1. hafnium oxide [Pca2₁, No. 29], Zr_Hf–Ti_Hf complex, charge -2, spin 1, about C1 symmetry, nucleus: Hf with 7 O at 2.06 to 2.23 Å, 3.38 Å from the atom with the most spin: HSE06 (remark: hardly checked against measurements for such a metal; the electron may be partly the host's own; the isotropic part lacks core polarization) ¹⁷⁷Hf A-tensor eigenvalue of smallest magnitude 3.31 MHz, intermediate-magnitude principal value of the ¹⁷⁷Hf hyperfine tensor 3.53 MHz, largest-magnitude principal value of the ¹⁷⁷Hf hyperfine tensor 3.76 MHz